With r2SCAN on r2SCAN+rVV10 geometries, we obtain for a surface Zr atom (bonded to 6 O; 1.8 Å below the adsorbate-free surface's top heavy atom) beside reacted XeF2 (split into Xe (with no bond to the surface) and 2 × F (on Zr)) on hydroxylated monoclinic ZrO2(-111), with 4.5 bridging OH per nm² (coverage 0.75 per nm²) (remark: other products may be lower) a ground-state q_Bader(Zr) of 2.65 e and a Bader atomic charge q(Zr) in the core-hole final state, hole charge counted of 2.70 e.